Simulation summary

| Crystal | System | Method | Remark | Mean cation Bader charge Q_B in cation layer 7 from the positively polarised surface [e] | Mean cation Bader charge Q_B in cation layer 8 from the positively polarised surface [e] |
|---|---|---|---|---|---|
| free-standing (101) slab of polar orthorhombic (Pca21) Hf₀.₅Zr₀.₅O₂ with 8 cation layers | P ∥ c, alternating Hf/Zr planes, 1 NH₃(ads)/37 Å² on each face | r2SCAN+rVV10 | not checked against measurements; it may have no barrier to the lower form; only metastable | 2.66 | 2.62 |